Simulation summary

hexagonal La2O3 (P-3m1), N on O's site, net spin 1 μB at charge +6 and 0 μB at charge +5, in a metastable form at charge +5 / HISS (remark: it has rearranged away from the named sites; one charge is never the lowest (negative U); an unsure charge correction; the host itself traps this carrier about as well; this method missed its lab check) / transition level ε(6+/5+) measured from the VBM: 0.92 eV / transition level ε(6+/5+) measured down from the CBM: 4.98 eV
a free-standing (101) film of 6 cation layers cut from tetragonal (P42/nmc) Hf0.5Zr0.5O2, indexed on a 3.6 × 3.6 × 5.2 Å cell, Hf and Zr in alternate planes, with 2 H2O taken up on each face, doped with 1 Ge for Hf per 45 Å² cell, dopants in the outermost cation layer at the face with the higher vacuum level before doping / r²SCAN+rVV10 (remark: not checked against measurements; sensitive to the arrangement of H) / doping-induced change in the vacuum-level step (face with the higher undoped vacuum level minus face with the lower): -0.16 eV
amorphous In-Ga-Zn oxide (In:Ga:Zn = 4:1:1), Ga atom (bonded to 5 O; 3.56 Å from the defect) at interstitial H (charge -1; as a hydroxyl; nearest metals In at 2.6 Å, In at 2.7 Å, In at 2.7 Å, In at 2.7 Å and In at 2.7 Å) / LAK on r²SCAN geometries (remark: such values missed their lab check; a learned potential made the glass; the structure isn't a minimum in HSE06; it may ionize in a larger cell; metals trap two of the electrons, and in HSE06 such forms are almost never as stable as charge +1) / nuclear quadrupole coupling constant C_Q of ⁷¹Ga: -12.6 MHz
a single O adatom on bare NiAl(110) / r²SCAN+rVV10 (remark: this method missed its lab check on barriers) / E<sub>a</sub> for hopping along the fast-diffusion direction: 0.977 eV
dissociation of adsorbed (CH₃)₂NNH₂ into adsorbed CH₃N(CH₂)NH₂ and H on PF₃-precovered Ru(0001) (2.9 PF₃ per nm²), simulation cell of 1.02 nm² in the surface plane / optB88-vdW//rev-vdW-DF2 (remark: the same calculation in rev-vdW-DF2 missed its lab check on clean surfaces' barriers; any barrier to entering the layer is left out) / TS energy vs. gas-phase reactant: -1.41 eV
a free-standing (001) film of 6 cation layers cut from polar orthorhombic (Pca21) Hf0.5Zr0.5O2, polar axis c, Hf and Zr in alternate planes, 1×2 cell, with 2 × (OH⁻ added on the positive face and H⁺ added on the negative face), doped with 1 Be for Hf and 1 O vacancy per 53 Å² cell, dopants in the outermost cation layer at the polarization's negative face / r²SCAN+rVV10 (remark: not checked against measurements; includes a lasting rearrangement of the host) / mean change on doping in the bond vectors of cation layer 1, counted from the polarization's positive face: 0.01 angstrom / mean change on doping in the bond vectors of cation layer 2, counted from the polarization's positive face: 0.01 angstrom / mean change on doping in the bond vectors of cation layer 3, counted from the polarization's positive face: 0.02 angstrom / mean change on doping in the bond vectors of cation layer 4, counted from the polarization's positive face: 0.06 angstrom / mean change on doping in the bond vectors of cation layer 5, counted from the polarization's positive face: 0.31 angstrom / mean change on doping in the bond vectors of cation layer 6, counted from the polarization's positive face: 0.74 angstrom
baddeleyite (zirconium(IV) oxide), Ge<sub>Zr</sub>–C<sub>O</sub> center, charge -1, spin 1/2, on the O site with 4 Zr at a mean 2.21 Å, about C1 symmetry, nucleus: O with 3 Zr at 2.05 to 2.17 Å, 3.09 Å from the atom with the most spin / DD-PBE0 on HSE06 geometries (remark: this charge is never the stable one) / Fermi contact hyperfine coupling a<sub>iso</sub> of ¹⁷O: -6.34 MHz / A<sub>dip</sub>(¹⁷O) (A∥ = A<sub>iso</sub> + 2A_dip): -3.34 MHz / ¹⁷O quadrupole coupling constant: -0.71 MHz / local spin population from Voronoi analysis: 0.025 electrons
P vacancy near the interface between HfO<sub>2</sub> and In-terminated InP(001), 2.0 Å into the InP from interface 2, the lower cation-terminated (001) face of InP against HfO2, at a site bonded to 4 In / HSE06 (remark: one site in one model; this method missed its lab check) / mass-weighted structural difference between the equilibrium geometries in charge states +3 and +1: 16.7 amu^½ Å
aqueous conversion of [TeO3]²⁻ (trigonal pyramidal, singlet) to [TeO2(OH)2]²⁻ (seesaw, singlet), water gained or lost referenced to the liquid / LC-ωPBE-D3(BJ)/SMD//B3LYP-D4 with no outer waters (remark: not checked against measurements) / standard Gibbs free energy change at 25 °C: 15.5 kJ/mol
pristine AlN(10-10), ordered monolayer of the phosphonic acid C11H23O3P (R-PO(OH)2 → RPO3H* + H*, R = undec-10-enyl, H* on a surface anion), surface density 3.24 molecules per nm², 1 in each cell / rev-vdW-DF2 (remark: not checked against measurements; protons moved, so the layer isn't quite the equation's product) / energy change per molecule on reaction of the gas with the uncoated surface (negative if energy is released): -7.27 eV / energy change per unit area on reaction of the gas with the uncoated surface (negative if energy is released): -23.5 eV/nm²
W2N (I41/amd), Sc on W's site / RPBE on r²SCAN geometries (remark: not checked against measurements; the host's order may not be its lowest) / defect formation energy of dissolved Sc, chemical potentials fixed by bulk Sc and bulk W: -2.56 eV
single oxygen vacancy with 2 extra H near the amorphous HfO<sub>2</sub>/amorphous SiO<sub>2</sub> heterointerface (model 2), 0.3 Å into the a-HfO<sub>2</sub> from interface 1 / HSE06 (remark: one site in one model; this method missed its lab check) / A<sub>iso</sub>(177Hf) of the atom with the highest spin population, q = +1: 288.2 MHz
gas-phase dissociative electron attachment e⁻ + Hf(SiCl3)(NMe2)3 → Hf(NMe2)3⁻ + SiCl3 / r²SCAN-D4//ωB97X-D3(BJ) (remark: not checked against measurements) / minimum energy thermochemically required for the reaction at 0 K: 3.25 eV
4H-SiC substrate with its polar faces covered by nitrided SiO<sub>2</sub>, O vacancy (charge +1; spin moment 1 μB; 5.4 Å into the amorphous SiO2 from the interface at the C face (000-1) of 4H-SiC; nearest its centre are Si at 2.4 Å, O at 2.4 Å and O at 2.4 Å) in a stack / PBEsol on HSE06 geometries (remark: atoms' shifts narrowly missed their lab check; one small model of the interface; the carrier is trapped on other atoms nearby) / Si 2p ΔBE due to the defect (initial state, single atom, r = 2.4 Å from the defect centre): 0.14 eV / defect-induced O 1s BE shift without final-state effects (one atom 2.4 Å from the defect center, lower signed value of the 2 site types there): 0.09 eV / defect-induced O 1s BE shift without final-state effects (one atom 2.4 Å from the defect center, higher signed value of the 2 site types there): 0.60 eV / Si 2p ΔBE due to the defect (initial state, single atom, r = 2.5 Å from the defect centre): 1.38 eV / defect-induced O 1s BE shift without final-state effects (one atom 2.5 Å from the defect center, lower signed value of the 2 site types there): 1.24 eV / defect-induced O 1s BE shift without final-state effects (one atom 2.5 Å from the defect center, higher signed value of the 2 site types there): 1.36 eV
zincblende aluminium antimonide, Au<sub>i</sub> / r²SCAN+rVV10 (remark: this charge state isn't settled) / net atomic charge of Au from Bader analysis, defect charge state +1: -0.99 e / net atomic charge of Au from Bader analysis, defect charge state -1: -1.37 e
Cl on O's site in amorphous In-Ga oxide (In:Ga = 1:5), mean over sites, Fermi level at the conduction band minimum, against ½Cl2 and ½O2 / r2SCAN (remark: a learned potential made the glass; not checked against measurements; some of its traps are shallow in r2SCAN, and may ionise in a larger cell) / defect formation energy E^f[X^q] for q = -1: 3.61 eV
glassy WO<sub>3</sub>, reaction W-O + H2S → W-SH + H-O of one molecule with one W-O bond, at one 1.7 Å bond picked for a low product, with the attacked W bonded to 4 O, and the leaving O to 1 W / r²SCAN+rVV10 (remark: a learned potential made the glass; other bonds change too; its cells are open ones, with large voids) / zero-point contribution to the precursor-state energy (referenced to the gas-phase molecule and pristine glass): 0.09 eV
amorphous indium gallium oxide with an atomic In:Ga ratio of 1:1, O atom (bonded to 2 In and 1 Ga; 3.45 Å from the defect) at an O vacancy (charge +2; the missing O was bonded to 1 In and 2 Ga; nearest metals Ga at 2.2 Å, Ga at 2.3 Å, In at 2.5 Å, Ga at 2.8 Å and Ga at 3.6 Å) / r2SCAN (remark: such values missed their lab check; a learned potential made the glass) / ¹⁷O quadrupolar coupling constant C_Q: 4.59 MHz / electric field gradient asymmetry parameter: 0.51
O interstitial in an amorphous Ga-Zn mixed oxide (Ga:Zn = 1:2 by moles of metal), at a site where it rests at charge 0 as a peroxide ion, with O bonded to Zn at 1.97 Å, Ga at 2.21 Å, Zn at 2.24 Å, and O bonded to Zn at 1.93 Å, Zn at 2.00 Å / HSE06 (remark: a learned potential made the glass; not checked against measurements, and a related check on crystals missed; a single hole may be bound too weakly; one site in one model; includes a lasting rearrangement of the glass; a lower form of another sort isn't counted) / effective U parameter (correlation energy): -1.61 eV
Ti-substituted Hf<sub>0.5</sub>Zr<sub>0.5</sub>O<sub>2</sub> with the tetragonal P42/nmc structure and an Ti cation fraction of 12.5%, epitaxially strained to the (111) plane of the polar phase at -2% biaxial strain, in its own lowest-energy orientation, single Hf<sub>14</sub>Zr<sub>14</sub>Ti<sub>4</sub>O<sub>64</sub> SQS / r²SCAN+rVV10 (remark: not checked against measurements; the tetragonal cell is distorted, and is tetragonal only on average) / smallest pseudocubic lattice constant: 5.030 angstrom / intermediate pseudo-cubic cell parameter: 5.033 angstrom / longest pseudocubic lattice constant: 5.228 angstrom
wurtzite ZnO(10-10) with a hydroxylated surface: terminal OH 3.0 nm⁻², bridging OH 3.0 nm⁻², H<sub>2</sub>O 3.0 nm⁻², reaction O-H* + ZnEt2 → O-ZnEt* + C2H6 (first ligand exchange), surface supercell of 1.34 nm² / RPBE//r²SCAN+rVV10 (remark: not checked against measurements) / adsorption energy before reaction (negative if bound): 0.57 eV / reaction energy from separated reactants to separated products: -0.84 eV / reaction energy from separated reactants to separated products, best site found: -1.03 eV / product-complex energy relative to the separated reactants (products adsorbed, not yet desorbed): -0.54 eV / desorption energy of the gaseous product: -0.29 eV
gaseous Ni(MeCp)(OH), name: hydroxo(methylcyclopentadienyl)nickel / G0W0@ωB97X-D3(BJ)//ωB97X-D3(BJ) (remark: not checked against measurements) / vertical ionization energy from occupied level 13 (counted from the HOMO, degenerate levels as one): 13.0 eV / vertical ionization energy from occupied level 14 (counted from the HOMO, degenerate levels as one): 13.0 eV / vertical ionization energy from occupied level 15 (counted from the HOMO, degenerate levels as one): 13.1 eV / vertical ionization energy from occupied level 16 (counted from the HOMO, degenerate levels as one): 13.5 eV / vertical ionization energy from occupied level 17 (counted from the HOMO, degenerate levels as one): 13.7 eV / vertical ionization energy from occupied level 18 (counted from the HOMO, degenerate levels as one): 13.9 eV
amorphous gallium zinc oxide with an atomic Ga:Zn ratio of 1:1, Ga atom (with a share of the trapped electrons; neighbours O at 1.88 and 1.92 Å; H at 1.69 Å; nearest metal Ga at 2.47 Å; 1.09 Å from the defect) at an O vacancy holding one H (charge -1; as H on metal; the missing O was bonded to 2 Ga and 2 Zn; nearest metals Ga at 1.1 Å, Ga at 1.7 Å, Zn at 2.3 Å, Zn at 2.4 Å and Zn at 3.5 Å) / LAK ΔSCF on r²SCAN geometries (remark: not checked against measurements; a learned potential made the glass; metals trap two of the electrons; without the cell's charged background, about 0.2 eV higher per unit of positive charge) / ΔBE(Ga 2p) relative to the Ga mean in the defect-free film: -0.27 eV
baddeleyite-type hafnium(IV) oxide, Ti<sub>Hf</sub>–Al<sub>Hf</sub> center, charge 0, spin 1/2, about C1 symmetry, nucleus: O with 1 Al at 2.10 Å, 1 Ti at 2.24 Å and 1 Hf at 2.26 Å, with the most spin / HSE06 (remark: a lower, rearranged state exists) / atomic p spin population ρ<sub>p</sub> (PAW sphere): 0.705 electrons
amorphous InGaZnO4 with 6.9 OH per nm², N atom (in C12H33N4Zr; bonded to 2 C and Zr; one of 2 alike) of reacted Zr(NEtMe)4 (turned into C12H33N4Zr (with H from the slab, on Ga and O)), coverage 0.43 per nm² / PBEsol ΔSCF on r²SCAN+rVV10 geometries (remark: its lab check passed, but had no case like this; one small patch, and a learned potential made the glass; the surface is metastable, as it has a lower form; other products may be lower) / E<sub>B</sub>(N 1s) (adsorbate-free surface E<sub>vac</sub> = 0, calibrated to one experimental line): 402.02 eV
gas-phase ligand-exchange reaction WO<sub>2</sub>(CH<sub>3</sub>)Cl + Al(CH<sub>3</sub>)<sub>3</sub> → WO<sub>2</sub>(CH<sub>3</sub>)<sub>2</sub> + Al(CH<sub>3</sub>)<sub>2</sub>Cl / ωB97M-V//ωB97X-D3(BJ) / Eckart transmission coefficient for the highest-energy transition state at 100 °C: 1 / Eckart transmission coefficient for the highest-energy transition state at 200 °C: 1 / Eckart transmission coefficient for the highest-energy transition state at 300 °C: 1 / Eckart transmission coefficient for the highest-energy transition state at 400 °C: 1
MgZnO2 (Pmc21), Cu on Zn's site, an ordered alloy, in the growth that favours it most, with chemical potentials relative to the elements of 0 eV for Cu and -1.71 eV for Zn / r²SCAN with HSE06 band edges (remark: the host itself is unstable; the chemical potentials are unsure; not checked against measurements) / formation energy (charge +1, Fermi level at VBM): -0.32 eV / formation energy (charge 0, Fermi level at VBM): 0.89 eV / formation energy (charge -1, Fermi level at VBM): 4.13 eV / formation energy with the Fermi level at midgap: 0.89 eV
SiH<sub>2</sub>Cl<sub>2</sub> adsorbed on Si-terminated PtSi(011) (b < a < c) precovered with 17.7 Pt nm⁻², A = 1.58 nm² / rev-vdW-DF2 (remark: this method missed its lab check on clean surfaces; an adsorbed state may be short-lived; it may split as it lands) / adsorbate binding energy (negative = attractive): -0.64 eV
an As dangling bond (backed by two Ga and one Al) with added H near the interface of Al2O3 on As-terminated GaAs(001), 1.0 Å into the GaAs from interface 2, the lower As-terminated (001) face of GaAs against Al2O3 / r2SCAN (remark: one site in one model; a lower structure may be missing; leaves out a rebonding of the stack that the other functionals include; not checked against measurements) / energy gain upon attaching an isolated hydrogen atom with the electron chemical potential at the VBM of GaAs: 1.61 eV / H binding energy relative to the gas-phase atom (positive when bound, E<sub>F</sub> midway between the VBM and CBM of GaAs): 2.03 eV / energy cost of removing the bound H as a free atom with E<sub>F</sub> at the conduction band edge of GaAs: 2.33 eV
elemental silicon-I, Se<sub>Si</sub>–Au<sub>Si</sub> center, spin state with total moment 2 μB for defect charge +1 and 1 μB for defect charge 0 / DD-r²SCAN (remark: the spin is unsure; such barriers missed their lab check, and real ones can be far lower) / Marcus electron-capture barrier, q = +1: 0.37 eV / Marcus-theory energy barrier to hole capture, initial charge 0: 0.20 eV
α-cristobalite SiO<sub>2</sub>(101) surface with 4.9 single silanol groups per nm², band of the umbrella of CH3 bonded to C (one mode per cell) at the reacting site after the step O-H* + Hf(MeCp)2Me(OMe) → O-Hf(MeCp)Me(OMe)* + MeCpH, simulation cell of 1.6 nm² / rev-vdW-DF2 (remark: such values missed their lab check in r2SCAN+rVV10; the product may have lower forms) / harmonic frequency: 1364 cm^-1
F-43m phase of AlAs with Se-for-As substitution at 6.25% of the As positions (doping level 1.4×10²¹ cm⁻³), periodic charge-neutral doping, pristine r2SCAN lattice constants / r2SCAN (remark: not checked against measurements) / SOC correction to E<sub>F</sub> − E<sub>C</sub> in a rigid-band model of the pristine host at equal electron density: 0.000 eV